DFT results

| crystal | functional | remark | adsorption free energy in the harmonic approximation at 200 °C and 10 Pa [eV] | adsorption free energy in the harmonic approximation at 300 °C and 10 Pa [eV] | adsorption free energy in the harmonic approximation at 400 °C and 10 Pa [eV] |
|---|---|---|---|---|---|
| HI/D0_23-ZrAl3(110) (Al-terminated) | optB88-vdW//rev-vdW-DF2 | the same calculation in rev-vdW-DF2 missed its lab check on binding energies; some starts fell apart, so it may be short-lived | 0.62 | 0.84 | 1.05 |